Simulation summary

PBEsol gives the Σ5 (210)[001] symmetric tilt grain boundary in bcc Mo (remark: not checked against measurements) a work of separation of 4.90 J/m². RPBE gives the Σ43 (335)[1-10] symmetric tilt grain boundary in bcc Ta (remark: not checked against measurements; a lower structure may exist; may depend on the cell's size) a work of separation of 4.27 J/m². RPBE predicts that the (33-61) twinning boundary in the WC-type phase of WC (remark: not checked against measurements) has a work of separation of 3.51 J/m². RPBE predicts that the bcc W Σ57 (774)[1-10] symmetric tilt grain boundary (remark: not checked against measurements) has a work of separation of 4.22 J/m². r2SCAN predicts that Σ5 (310)[001] symmetric tilt grain boundary in fcc Ag (remark: not checked against measurements) has a work of separation of 1.64 J/m². RPBE gives the twin boundary on the (321) plane of β-Sn (remark: not checked against measurements; the work of separation may be too high; the cut leaves faces that lie above the crystal's plain ones; the boundary is a wide layer) a work of separation of 0.56 J/m². PBEsol predicts that the Cu/C/Cu sandwich with fcc (001) leads and an C coverage of 7 atoms/nm² (sequence from the lowest layer up, close-packed atomic rows parallel to each other) (remark: the same calculation in r2SCAN missed its lab check; an idealized interface) has a work of separation (at the weakest cut) of 2.89 J/m². PBEsol predicts that the (50-54) twin boundary in TaN of WC structure type (remark: not checked against measurements; a lower structure may exist; the cut leaves faces that lie above the crystal's plain ones) has a work of separation of 4.47 J/m². r2SCAN predicts that the Σ19 (116)[1-10] symmetric tilt grain boundary in CsCl-type NiAl (remark: not checked against measurements) has a work of separation of 3.84 J/m². r2SCAN gives the Σ9 (221)[1-10] symmetrical tilt grain boundary of face-centred cubic Al (remark: not checked against measurements) a work of separation of 1.55 J/m². RPBE gives the rock-salt ZrN Σ3 (11-1)/(-1-15)[1-10] asymmetric tilt grain boundary (remark: not checked against measurements; a lower structure may exist) a work of separation of 2.16 J/m². r2SCAN gives the Σ7 (321)[-111] symmetric tilt grain boundary in diamond-cubic Si (remark: not checked against measurements) a work of separation of 2.62 J/m². RPBE gives the (11-29)[1-100] symmetric tilt grain boundary in hcp Ru (remark: not checked against measurements) a work of separation of 3.67 J/m². RPBE gives the (1 0 11)[010] STGB in C11b WSi2 (remark: not checked against measurements) a work of separation of 3.00 J/m². r2SCAN gives the (311) twin boundary in C54 TiSi2 (with a the shortest axis and c the longest) (remark: not checked against measurements) a work of separation of 2.75 J/m². PBEsol gives the (20-21)[1-210] symmetric tilt grain boundary in AlB2-type TiB2 (remark: not checked against measurements; the cut leaves faces that lie above the crystal's plain ones) a work of separation of 6.32 J/m². r2SCAN predicts that the Σ = 13 (431)[-111] symmetrical tilt boundary in CsCl-type IrAl (remark: not checked against measurements) has a work of separation of 3.13 J/m². PBEsol predicts that the Σ9 (114)[1-10] symmetric tilt grain boundary in fluorite CoSi2 (remark: not checked against measurements; may include another fault beside the boundary; a lower structure may exist) has a work of separation of 3.52 J/m². RPBE gives the (213) twin boundary in θ-CuAl2 (remark: not checked against measurements; may depend on the cell's size) a work of separation of 1.79 J/m². PBEsol predicts that the (21-31) twin interface in Hf (hcp) (remark: not checked against measurements; may depend on the cell's size; the boundary is a wide layer) has a work of separation of 3.36 J/m². r2SCAN predicts that the Σ13 (510)[001] symmetric tilt grain boundary in fcc Ir (remark: not checked against measurements) has a work of separation of 4.68 J/m². RPBE predicts that fcc rhodium bicrystal with a Σ3 [1-10] asymmetric tilt boundary joining (44-5) and (-2-27) planes (remark: not checked against measurements) has a work of separation of 3.06 J/m². RPBE gives FeB-type TiSi(010) / 7.7 F atoms nm⁻² / FeB-type TiSi(010) (sequence from the lowest layer up, close-packed atomic rows parallel to each other) (remark: the same calculation in r2SCAN missed its lab check; an idealized interface) a work of separation (at the weakest cut) of 0.73 J/m². PBEsol gives the (109)[010] STGB in C11b MoSi2 (remark: not checked against measurements) a work of separation of 3.97 J/m².